DFT results

r2SCAN+rVV10 run on (101) face of alpha-cristobalite SiO2 with 2.4 O-bound trimethylsilyl groups and 2.4 OH groups per square nanometre, F atom (in a molecule with no bond to the surface; bonded to C; one of 3 alike) of intact adsorbed CF3COOH, adsorbed at a surface density of 0.61 × 10¹⁴ per cm² (remark: one of several forms of this termination; at best metastable, as a reacted form is lower) finished: F–C bond length = 1.34 Å, Δz above the uppermost heavy atom of the adsorbate-free surface = 1.3 Å